First-principles data

monoclinic Bi2Ga3Ba2 (space group C2/m) by r2SCAN+rVV10 => bulk modulus K 34 GPa
tetragonal AlPd6Mg (space group P4/mmm) by DFT (r2SCAN) => bulk modulus K 161 GPa
rhombohedral TbLiSe2 (space group R-3m) by DFT (r2SCAN) => bulk modulus K 44 GPa
monoclinic Ti2CrTe6 (space group C2/m) by r2SCAN+rVV10 => bulk modulus K 33 GPa